crystal	symmetry	case	theory	remark	result
SiHF3* dissociation to SiF3* + H* at the (0001) surface of ruthenium	-	-	rev-vdW-DF2	not checked against measurements	ΔE of reaction with adsorbates at infinite separation -1.45 eV
HF attack on Si(OH)3-OH in water with cleavage of the Si-O bond	-	no further explicit waters, etchant at 1 mol/L, associative path	ωB97M-V/SMD//B3LYP-D4	this method missed its lab check	ΔG(separated reactants → reactant complex) at 25 °C 7.0 kJ/mol; free energy of TS1 (Si–F formation with H transfer) relative to the isolated reactants at 25 °C 94.2 kJ/mol; relative Gibbs energy of the intermediate adduct (25 °C, separated reactants taken as zero) 3.1 kJ/mol; Gibbs free energy of the product complex relative to the separated reactants at 25 °C -30.9 kJ/mol
the reaction CH3C(CH)O* + O* → CH3C(C)O* + OH* on Rh(111)	-	-	RPBE//rev-vdW-DF2	not checked against measurements	ΔE of reaction with adsorbates at infinite separation 0.46 eV
β-phase Si3N4(0001) at coverages of 6.0 NH2 nm⁻² and 6.0 NH nm⁻²	-	reaction N-H* + SiH2I2 → N-SiHI2* + H2 (first ligand exchange), 1.50 nm² cell	transition-state theory on rev-vdW-DF2//r2SCAN+rVV10	r2SCAN+rVV10 missed its lab check on barriers	base-10 log of the elementary-step rate constant, in s⁻¹, from the adsorbed initial state at 300 °C 2.1; base-10 log of the elementary-step rate constant, in s⁻¹, from the adsorbed initial state at 400 °C 3.7
amorphous phase of In-Ga-Zn-O with 2:1:2 cation stoichiometry	-	In atom (bonded to 5 O; to 6 O without the defect; 2.37 Å from the defect) at an O vacancy holding one H (charge +1; as H on metal; the missing O was bonded to 3 In and 1 Ga; nearest metals Ga at 1.8 Å, In at 2.4 Å, In at 2.5 Å, In at 2.5 Å and Ga at 3.6 Å)	DFT (r2SCAN)	not checked against measurements; a learned potential made the glass; without the cell's charged background, about 0.2 eV higher per unit of positive charge; with the core hole its sign may differ	initial-state In 1s core-level shift (CLS) from the mean In binding energy in the defect-free film -0.05 eV; defect-induced initial-state shift in the In 1s binding energy of the same atom 0.34 eV
zinc-blende Ge0.5Si0.5	-	phosphorus-for-silicon substitution (P_Si), ordered model, charge +1, no free-carrier scattering, 1e20 defects/cm³	PBEsol (partly with r2SCAN force constants) + T-matrix and Boltzmann transport	the same calculation in r2SCAN missed its lab check on dopants that give free carriers; the real, disordered material conducts heat much less well	κ_lat(200 K) 153 W/m·K; κ_lat(400 K) 73.1 W/m·K; κ_lat(600 K) 46.4 W/m·K
crystalline InGaZnO4 (R3m) at a substitutional W doping level of 1.4×10²¹/cm³ (Ga-site fraction 11.1%)	-	crystal with Ga and Zn in separate layers, periodic array of neutral dopants, at the undoped r2SCAN lattice, site symmetry m, no spin-orbit coupling	LAK on r2SCAN geometries	not checked against measurements; another form is close in energy, and other methods may prefer it	Fermi level relative to the conduction band minimum in the rigid-band model of the undoped host with the same number of electrons 1.309 eV; D(EF) for rigid bands of the pure host at matched electron density 2.1e+21 per eV per cm³
amorphous InGaZnO4	-	O atom (bonded to 2 In and 1 Ga; to 2 In and 2 Ga without the defect; 3.30 Å from the defect) at an O vacancy holding one H (charge -1; as H on metal; the missing O was bonded to 1 Ga and 3 Zn; nearest metals Zn at 1.8 Å, Zn at 1.9 Å, Zn at 2.0 Å, Ga at 3.0 Å and In at 3.3 Å)	DFT (r2SCAN)	not checked against measurements; a learned potential made the glass; it may ionize in a larger cell; metals trap two of the electrons, and in HSE06 such forms are almost never as stable as charge +1; without the cell's charged background, about 0.2 eV higher per unit of positive charge; with the core hole its sign may differ	initial-state O 1s core-level shift (CLS) from the mean O binding energy in the defect-free film -0.29 eV; defect-induced initial-state shift in the O 1s binding energy of the same atom -0.21 eV
HfO2:Si (P21/c monoclinic, Si on 6.25% of cation sites) with the dopants filling neighbouring cation layers in turn, the layers normal to the b axis of the polar phase	-	stress-free, Hf30Si2O64 cell	HSE06 on r2SCAN+rVV10 geometries	not checked against measurements	HOMO energy relative to the polar Pca2_1 phase, anion-aligned 0.06 eV; conduction band minimum relative to that of the polar Pca21 phase (aligned at the anions) -0.23 eV
the gas-phase ion-pair formation e⁻ + ZnEt(OH) → Zn(OH)⁻ + C2H5⁺ + e⁻	-	-	ωB97M-V//ωB97X-D3(BJ)	not checked against measurements	thermochemical threshold Eth(0 K) 9.42 eV
Cu	Fm-3m	cleavage through a sheet of V on Cu sites in the (111) plane, 4.52 V per nm² or 1 per 4 primitive cells of the plane, neutral cell, cut between atomic planes 2.06 Å apart	DFT (r2SCAN)	-	largest local moment μ_max for a cleavage gap opened by 2.2 Å without relaxation 2.13 Bohr magnetons; largest local moment μ_max in the unrelaxed, widely separated halves 2.19 Bohr magnetons
a shorted capacitor of wurtzite Al0.67Sc0.33N (0001) between Pt(111) electrodes	-	8 cation planes thick, ordered alloy with zigzag chains of the rarer cation, fcc Pt strained to fit the film, abrupt single-domain model, with Al in place of all the outermost cations at its top interface, polarized away from the top interface	r2SCAN+rVV10	not checked against measurements	out-of-plane zero-field polarization of the structure at the film center, relative to the layered hexagonal phase 107.5 μC/cm2; electric flux density D at mid-thickness of the film 108.1 μC/cm2; out-of-plane strain at the film centre with respect to bulk constrained to the same in-plane lattice 0.2 %; mean out-of-plane polar cation–anion off-centring in the bulk material 0.50 Å